Calculations on H solute at the (21-31) twin boundary in hexagonal close-packed Ru (one solute atom per 0.93 nm²) with RPBE (remark: only its sign in r2SCAN was checked against measurements) yield a Rice-Wang change in the work of separation per solute atom (negative if embrittling) (solute left where the cleavage finds it) of -0.51 eV.

Calculations on the Σ5 (210)[001] symmetric tilt CSL boundary in L1₂ Al3Sc with Al substituted by P (one solute atom per 1.12 nm²) with r²SCAN (remark: not checked against measurements) yield a Rice-Wang change in the work of separation per solute atom (negative if embrittling) (solute at its most stable site on either fracture surface) of -0.82 eV, a change in the work of separation per area (solute at its most stable site on either fracture surface) of -0.12 J/m² and a free-surface segregation energy from a substitutional site in bulk Al3Sc (negative if bound) (solute at its most stable site on either fracture surface) of -1.79 eV.

With r²SCAN, we obtain for Sn segregated to the coincidence interface between Mo(110) and TiN(001) (one solute atom per 0.84 nm², matched at 12:10 surface cells, rotated by 26.2°, TiN strained by -1.9% and -4.1%) (remark: this method missed its lab check; an idealized interface, with no sites tried inside the TiN; the fracture surfaces are metastable) a Rice-Wang change in the work of separation per solute atom (negative if embrittling) (solute on the Mo fracture surface) of -2.19 eV and a change in the work of separation per area (solute on the Mo fracture surface) of -0.42 J/m².

Calculations on interstitially dissolved C at the (110) twin boundary in NiSi of MnP type (one solute atom per 0.68 nm²) with RPBE (remark: not checked against measurements; the fracture surfaces are metastable) yield a Rice-Wang change in the work of separation per solute atom (negative if embrittling) (solute left where the cleavage finds it) of -0.25 eV.

With r²SCAN, we obtain for Cl in the symmetric tilt Σ3(112)/[1-10] GB of fcc Rh (one solute atom per 0.71 nm²) (remark: only its sign was checked against measurements) a Rice-Wang change in the work of separation per solute atom (negative if embrittling) (solute at its most stable site on either fracture surface) of -4.17 eV and a change in the work of separation per area (solute at its most stable site on either fracture surface) of -0.94 J/m².

With PBEsol, we obtain for cobalt at the coincidence-lattice interface of iridium (111) with the titanium-terminated (111) face of TiN (one solute atom per 1.02 nm², matched at 16:13 surface cells, rotated by 13.9°, TiN strained by 0.8% and 0.8%) (remark: the same calculation in r2SCAN missed its lab check; an idealized interface, with no sites tried inside the TiN; the conductor would break within itself first) a Rice-Wang change in the work of separation per solute atom (negative if embrittling) (solute on the TiN fracture surface) of 0.79 eV.

Calculations on P substituting for Al at the Σ5 (310)[001] symmetric tilt grain boundary in CsCl-type RhAl (one solute atom per 0.84 nm²) with PBEsol (remark: not checked against measurements) yield a Rice-Wang change in the work of separation per solute atom (negative if embrittling) (solute left where the cleavage finds it) of -0.83 eV.

Calculations on Cl at the Σ5 (210)[001] symmetric tilt grain boundary in fcc Cu (one solute atom per 0.86 nm²) with r²SCAN (remark: only its sign was checked against measurements) yield a Rice-Wang change in the work of separation per solute atom (negative if embrittling) (solute at its most stable site on either fracture surface) of -2.95 eV and a change in the work of separation per area (solute at its most stable site on either fracture surface) of -0.55 J/m².

With r²SCAN, we obtain for Ni at the Σ5 (210)[001] symmetric tilt grain boundary in bcc Mo (one solute atom per 0.89 nm²) (remark: only its sign was checked against measurements) a Rice-Wang change in the work of separation per solute atom (negative if embrittling) (solute at its most stable site on either fracture surface) of -0.27 eV and a change in the work of separation per area (solute at its most stable site on either fracture surface) of -0.05 J/m².

With PBEsol, we obtain for N_i at the Al3Sc(111)/TiN(111) CSL interface (Ti-terminated TiN) (one solute atom per 0.87 nm², matched at 1:4 surface cells, rotated by 0°, TiN strained by -3.4% and -3.4%) (remark: the same calculation in r2SCAN missed its lab check; an idealized interface, with no sites tried inside the TiN; the conductor would break within itself first) a Rice-Wang change in the work of separation per solute atom (negative if embrittling) (solute on the Al3Sc fracture surface) of 0.55 eV.

Calculations on interstitial O at the coincidence interface of RuAl(110) with Ti-terminated TiN(111) (one solute atom per 1.64 nm², matched at 13:21 surface cells, rotated by 11.3°, TiN strained by 1.7% and -1.2%) with r²SCAN (remark: this method missed its lab check; an idealized interface, with no sites tried inside the TiN; the conductor would break within itself first) yield a Rice-Wang change in the work of separation per solute atom (negative if embrittling) (solute on the TiN fracture surface) of -2.32 eV and a change in the work of separation per area (solute on the TiN fracture surface) of -0.23 J/m².

With r²SCAN, we obtain for Ti substituting for Co at the coincidence interface of Si-terminated CoSi2(111) with Ta-terminated WC-type TaN(0001) (one solute atom per 0.86 nm², matched at 7:12 surface cells, rotated by 10.9°, TaN strained by -2.2% and -2.2%) (remark: this method missed its lab check; an idealized interface, with no sites tried inside the TaN; the conductor would break within itself first) a Rice-Wang change in the work of separation per solute atom (negative if embrittling) (solute on the CoSi2 fracture surface) of 0.36 eV and a change in the work of separation per area (solute on the CoSi2 fracture surface) of 0.07 J/m².

With r²SCAN, we obtain for interstitial C at the coincidence interface of C54 TiSi2(001) with Ta-terminated WC-type TaN(0001) (one solute atom per 1.38 nm², matched at 7:19 surface cells, rotated by 4.2°, TaN strained by -1.2% and -1.8%, with a the shortest axis and c the longest) (remark: this method missed its lab check; an idealized interface, with no sites tried inside the TaN; the host has moments that may be an artifact; the conductor would break within itself first) a Rice-Wang change in the work of separation per solute atom (negative if embrittling) (solute on the TaN fracture surface) of -0.10 eV and a change in the work of separation per area (solute on the TaN fracture surface) of -0.01 J/m².

With PBEsol, we obtain for S on the Si site at the Si-terminated CoSi2(111)/Si-terminated 3C-SiC(111) coincidence interface (one solute atom per 1.10 nm², matched at 9:13 surface cells, rotated by 13.9°, SiC strained by 1.5% and 1.5%) (remark: the same calculation in r2SCAN missed its lab check; an idealized interface, with no sites tried inside the SiC; includes a transfer of charge that parted faces wouldn't have) a Rice-Wang change in the work of separation per solute atom (negative if embrittling) (solute on the SiC fracture surface) of -0.66 eV.

Calculations on H at the coincidence boundary between Mo (110) and hexagonal wurtzite AlN (000-1) terminated by N (one solute atom per 0.84 nm², matched at 6:5 surface cells, rotated by 19.5°, AlN strained by 1.4% and -0.6%) with r²SCAN (remark: this method missed its lab check; an idealized interface, with no sites tried inside the AlN) yield a Rice-Wang change in the work of separation per solute atom (negative if embrittling) (solute on the Mo fracture surface) of -0.81 eV and a change in the work of separation per area (solute on the Mo fracture surface) of -0.15 J/m².

Calculations on B_i at the tetragonal MoSi2(110)/Ta-terminated WC-type TaN(0001) coincidence-lattice interface (one solute atom per 0.71 nm², matched at 4:9 surface cells, rotated by 0.1°, TaN strained by 2.8% and 2.5%) with RPBE (remark: the same calculation in r2SCAN missed its lab check; an idealized interface, with no sites tried inside the TaN; the conductor would break within itself first) yield a Rice-Wang change in the work of separation per solute atom (negative if embrittling) (solute on the MoSi2 fracture surface) of 0.28 eV.

With PBEsol, we obtain for Co at the Σ3 (111)[1-10] symmetric tilt grain boundary of bcc W (one solute atom per 0.70 nm²) (remark: only its sign in r2SCAN was checked against measurements) a Rice-Wang change in the work of separation per solute atom (negative if embrittling) (solute at its most stable site on either fracture surface) of 0.57 eV.

Calculations on Zn_Si at the (112)[1-10] symmetric tilt grain boundary in C11b MoSi2 (one solute atom per 0.82 nm²) with r²SCAN (remark: not checked against measurements) yield a Rice-Wang change in the work of separation per solute atom (negative if embrittling) (solute at its most stable site on either fracture surface) of -0.11 eV, a change in the work of separation per area (solute at its most stable site on either fracture surface) of -0.02 J/m² and a free-surface segregation energy from a substitutional site in bulk MoSi2 (negative if bound) (solute at its most stable site on either fracture surface) of -0.37 eV.

With r²SCAN, we obtain for interstitial F at the metastable form of the coincidence interface of Al3Sc(111) with N-terminated wurtzite AlN(000-1) (one solute atom per 1.16 nm², matched at 4:13 surface cells, rotated by 13.9°, AlN strained by 3.2% and 3.2%) (remark: this method missed its lab check; an idealized interface, with no sites tried inside the AlN; the clean interface may be only metastable; the conductor would break within itself first; the fracture surfaces are metastable; includes a transfer of charge that parted faces wouldn't have) a Rice-Wang change in the work of separation per solute atom (negative if embrittling) (solute on the AlN fracture surface) of 2.27 eV and a change in the work of separation per area (solute on the AlN fracture surface) of 0.31 J/m².

Calculations on gold at the coincidence-lattice interface of copper (111) with the nitrogen-terminated (111) face of TiN (one solute atom per 0.66 nm², matched at 4:3 surface cells, rotated by 30°, TiN strained by -2.4% and -2.4%) with PBEsol (remark: the same calculation in r2SCAN missed its lab check; an idealized interface, with no sites tried inside the TiN) yield a Rice-Wang change in the work of separation per solute atom (negative if embrittling) (solute on the Cu fracture surface) of -0.54 eV.

Calculations on Ru at the coincidence interface of Cu(111) with Ru(0001) (one solute atom per 0.72 nm², matched at 13:12 surface cells, rotated by 16.1°, Ru strained by -2.7% and -2.7%) with r²SCAN (remark: this method missed its lab check; an idealized interface, with no sites tried inside the Ru; the conductor would break within itself first) yield a Rice-Wang change in the work of separation per solute atom (negative if embrittling) (solute on the Ru fracture surface) of 0.96 eV and a change in the work of separation per area (solute on the Ru fracture surface) of 0.21 J/m².

Calculations on As on a Si site at the Σ5 (310)[001] symmetric tilt grain boundary of CaF2-type CoSi2 (one solute atom per 0.89 nm²) with PBEsol (remark: not checked against measurements; the fracture surfaces are metastable) yield a Rice-Wang change in the work of separation per solute atom (negative if embrittling) (solute at its most stable site on either fracture surface) of -1.13 eV.

Calculations on Ni segregant at the O-terminated Rh(111)/SiO2(0001) coincidence interface (SiO2 as α-quartz) (one solute atom per 0.81 nm², matched at 13:4 surface cells, rotated by 13.9°, SiO2 strained by -1.5% and -1.5%) with RPBE (remark: the same calculation in r2SCAN missed its lab check; an idealized interface, with no sites tried inside the SiO2; the fracture surfaces are metastable; the bare oxygen-rich face may have a lower form) yield a Rice-Wang change in the work of separation per solute atom (negative if embrittling) (solute on the Rh fracture surface) of -0.32 eV.

With r²SCAN, we obtain for substitutional P on the Ir site at the Σ3 (112)[1-10] symmetric tilt grain boundary of CsCl-type IrAl (one solute atom per 0.88 nm²) (remark: not checked against measurements) a Rice-Wang change in the work of separation per solute atom (negative if embrittling) (solute at its most stable site on either fracture surface) of -4.03 eV, a change in the work of separation per area (solute at its most stable site on either fracture surface) of -0.74 J/m² and a free-surface segregation energy from a substitutional site in bulk IrAl (negative if bound) (solute at its most stable site on either fracture surface) of -5.09 eV.

Calculations on F at the Mo(110)/Si-terminated 3C-SiC(111) coincidence interface (one solute atom per 0.84 nm², matched at 6:5 surface cells, rotated by 19.5°, SiC strained by 2.3% and 0.2%) with r²SCAN (remark: this method missed its lab check; an idealized interface, with no sites tried inside the SiC) yield a Rice-Wang change in the work of separation per solute atom (negative if embrittling) (solute on the Mo fracture surface) of -3.24 eV and a change in the work of separation per area (solute on the Mo fracture surface) of -0.62 J/m².

With PBEsol, we obtain for Si-site As at the (113) twin boundary in the C54 phase of TiSi2 (one solute atom per 0.72 nm², with a the shortest axis and c the longest) (remark: not checked against measurements; the fracture surfaces are metastable) a Rice-Wang change in the work of separation per solute atom (negative if embrittling) (solute at its most stable site on either fracture surface) of -0.97 eV.

Calculations on substitutional Ag on the Ni site at the Σ3 (112)[1-10] symmetric tilt grain boundary of CsCl-type NiAl (one solute atom per 0.80 nm²) with RPBE (remark: not checked against measurements) yield a Rice-Wang change in the work of separation per solute atom (negative if embrittling) (solute at its most stable site on either fracture surface) of -1.09 eV.

With r²SCAN, we obtain for Cl solute atom in the Σ9 (221)/[1-10] symmetric tilt GB of face-centred cubic Ir (one solute atom per 0.89 nm²) (remark: only its sign was checked against measurements) a Rice-Wang change in the work of separation per solute atom (negative if embrittling) (solute left where the cleavage finds it) of -3.93 eV and a change in the work of separation per area (solute left where the cleavage finds it) of -0.71 J/m².

Calculations on P_W at the (103)[010] symmetric tilt grain boundary in C11b WSi2 (one solute atom per 1.00 nm²) with PBEsol (remark: not checked against measurements) yield a Rice-Wang change in the work of separation per solute atom (negative if embrittling) (solute at its most stable site on either fracture surface) of -3.38 eV.

With r²SCAN, we obtain for Sb on a Si site at the Σ5 (310)[001] symmetric tilt grain boundary of CaF2-type NiSi2 (one solute atom per 0.92 nm²) (remark: not checked against measurements; the fracture surfaces are metastable; the cut leaves faces that lie above the crystal's plain ones) a Rice-Wang change in the work of separation per solute atom (negative if embrittling) (solute at its most stable site on either fracture surface) of -1.81 eV, a change in the work of separation per area (solute at its most stable site on either fracture surface) of -0.32 J/m² and a free-surface segregation energy from a substitutional site in bulk NiSi2 (negative if bound) (solute at its most stable site on either fracture surface) of -3.07 eV.

Calculations on IrAl(110) / TaN(0001) (WC type, Ta-terminated) coincidence interface containing interstitial H (one solute atom per 1.14 nm², matched at 9:16 surface cells, rotated by 5.9°, TaN strained by -0.4% and -4.2%) with RPBE (remark: the same calculation in r2SCAN missed its lab check; an idealized interface, with no sites tried inside the TaN; the conductor would break within itself first) yield a Rice-Wang change in the work of separation per solute atom (negative if embrittling) (solute on the TaN fracture surface) of -1.42 eV.